DFT results

* CaAg2WS4 in #28: DFT-r2SCAN density 4.83 g/cm³, energy above competing phases 104 meV/atom, cohesive energy 4.35 eV/atom
* MgTaN2 in #63: DFT-r2SCAN density 9.49 g/cm³, energy above competing phases 4 meV/atom, cohesive energy 6.17 eV/atom, states at Fermi level 0.05 per eV per atom
* Mg2Al4Se7S in #160: DFT-r2SCAN density 3.62 g/cm³, energy above competing phases 23 meV/atom, cohesive energy 3.92 eV/atom
* NbMnAuSnSi in #6: DFT-r2SCAN density 9.22 g/cm³, energy above competing phases 180 meV/atom, cohesive energy 4.44 eV/atom, states at Fermi level 0.44 per eV per atom
* GeRu2O5 in Pmn21: DFT-r2SCAN density 7.17 g/cm³, energy above competing phases 63 meV/atom, cohesive energy 5.12 eV/atom, states at Fermi level 0.38 per eV per atom
* Y2BiSe in P63/mmc: DFT-r2SCAN density 6.98 g/cm³, cohesive energy 4.80 eV/atom, states at Fermi level 0.48 per eV per atom
* ZnHfN2 in #122, spin polarisation off: DFT-r2SCAN density 8.40 g/cm³, cohesive energy 5.44 eV/atom
* Lu2In3P5 in #6, spin polarisation off: r2SCAN+rVV10 density 6.01 g/cm³, cohesive energy 4.34 eV/atom, states at Fermi level 0.031 per eV per atom
* Nb6Si in #194: DFT-r2SCAN density 7.91 g/cm³, energy above competing phases 143 meV/atom, cohesive energy 6.32 eV/atom, states at Fermi level 0.79 per eV per atom
* WMn2B4 in #44: DFT-r2SCAN density 9.00 g/cm³, energy above competing phases 88 meV/atom, cohesive energy 5.94 eV/atom, states at Fermi level 0.42 per eV per atom
* Ti2WO7 in P-1: r2SCAN+rVV10 density 6.01 g/cm³, energy above competing phases 22 meV/atom, cohesive energy 6.76 eV/atom
* alpha-AgSbS2 in #15: DFT-r2SCAN density 5.02 g/cm³, energy above competing phases -10 meV/atom, cohesive energy 3.09 eV/atom; vs measured: density 5.2 g/cm³ (miargyrite)
* CoInSn2 in #139: DFT-r2SCAN density 7.84 g/cm³, energy above competing phases 70 meV/atom, cohesive energy 3.35 eV/atom, states at Fermi level 0.41 per eV per atom
* CdZn4Te5 in #4: DFT-r2SCAN density 5.64 g/cm³, energy above competing phases 8 meV/atom, cohesive energy 2.39 eV/atom
* SrYGaTe4 in #2: DFT-r2SCAN density 4.89 g/cm³, energy above competing phases 71 meV/atom, cohesive energy 3.82 eV/atom
* FePd7 in #139: DFT-r2SCAN density 11.34 g/cm³, energy above competing phases 5 meV/atom, cohesive energy 4.28 eV/atom, states at Fermi level 0.73 per eV per atom
* Ga2Ge in #5: DFT-r2SCAN density 5.60 g/cm³, energy above competing phases 66 meV/atom, cohesive energy 3.12 eV/atom, states at Fermi level 0.20 per eV per atom
* WAs2 in #12: r2SCAN+rVV10 density 10.96 g/cm³, cohesive energy 4.93 eV/atom, states at Fermi level 0.337 per eV per atom
* SrNi4Si in Cmmm: DFT-r2SCAN density 6.84 g/cm³, energy above competing phases 54 meV/atom, cohesive energy 4.46 eV/atom, states at Fermi level 0.44 per eV per atom
* pyrite IrN2: DFT-r2SCAN density 13.09 g/cm³, energy above competing phases 486 meV/atom, cohesive energy 5.09 eV/atom, states at Fermi level 0.55 per eV per atom
* SrCaAu2As2 in #51: DFT-r2SCAN density 7.87 g/cm³, energy above competing phases 10 meV/atom, cohesive energy 3.76 eV/atom, states at Fermi level 0.03 per eV per atom
* Ni3BiN in #194: r2SCAN+rVV10 density 10.27 g/cm³, energy above competing phases 343 meV/atom, cohesive energy 4.08 eV/atom, states at Fermi level 0.64 per eV per atom
* rock-salt LaSe in #225: DFT-r2SCAN density 6.35 g/cm³, energy above competing phases -113 meV/atom, states at Fermi level 0.62 per eV per atom
* Co2B in #70: DFT-r2SCAN density 8.28 g/cm³, energy above competing phases 8 meV/atom, cohesive energy 5.40 eV/atom, states at Fermi level 0.59 per eV per atom; vs measured: Co2B (I4/mcm): density 8100 kg/m³
* Nb4W5Bi in P4/m: DFT-r2SCAN density 14.27 g/cm³, energy above competing phases 177 meV/atom, cohesive energy 6.67 eV/atom, states at Fermi level 0.48 per eV per atom
* CuMgNiCoSe4 in #11: r2SCAN+rVV10 density 6.14 g/cm³, energy above competing phases 83 meV/atom, cohesive energy 3.87 eV/atom
* Ru3Ge2 in #62: DFT-r2SCAN density 10.65 g/cm³, energy above competing phases 87 meV/atom, cohesive energy 5.46 eV/atom, states at Fermi level 0.57 per eV per atom
* Ti2OsO6 in P21/c: r2SCAN+U density 6.72 g/cm³, energy above competing phases 32 meV/atom
* LiTi2Fe2Rh4Ge3 in P-3m1: DFT-PBEsol density 9.18 g/cm³, energy above competing phases 28 meV/atom, states at Fermi level 0.46 per eV per atom
* Ga3TiO6 in #12: r2SCAN+U+rVV10 density 4.72 g/cm³, energy above competing phases 23 meV/atom
* LiCaP in #189: LAK density 2.22 g/cm³
* ZrV2S5 in #2: r2SCAN+rVV10 density 3.83 g/cm³, energy above competing phases 26 meV/atom, cohesive energy 5.34 eV/atom, states at Fermi level 0.07 per eV per atom